half-Heusler LiZnAs in F-43m | rSCAN | atomic volume 17 Å3/atom
HfTi₂TaSi₈ in Pm, #6, at 6 gigapascals | r2SCAN | atomic volume 14 Å3/atom